First-principles data

trigonal La2 O3 Y1 in P-3m1, trigonal, +2.4% biaxial strain in the (0001) plane / rSCAN / density of states within about 0.2 eV of the Fermi energy: 0.412 states/eV per atom / elastic strain energy: 9.362 meV/atom / mean biaxial stress (tension positive): 4.270 GPa
tetragonal V3 Zn1 in P4/mmm, tetragonal, on the lattice of V3Al / PBEsol / density of states within about 0.2 eV of the Fermi energy: 0.954 states/eV per atom / mean carrier speed at the Fermi energy: 2.620 10⁵ m/s / free-carrier plasma energy averaged over all directions: 4.387 eV / Drude plasma frequency for light polarized in the basal plane: 4.686 eV / c-axis Drude plasma frequency: 3.718 eV / orientationally averaged ρλ figure of merit: 8.595 10⁻¹⁶ Ω m²
rhombohedral Au3 Mo1 in R-3m, rhombohedral / HSE06 / density of states within about 0.2 eV of the Fermi energy: 0.536 states/eV per atom / mean carrier speed at the Fermi energy: 6.475 10⁵ m/s
tetragonal Al1 In1 Sc1 Ti1 in I4/mmm, tetragonal, on the lattice of ZrScInAl / LDA / density of states within about 0.2 eV of the Fermi energy: 1.149 states/eV per atom / DOS spin polarization near EF: -2.45 % / largest on-site spin moment: 0.414 Bohr magnetons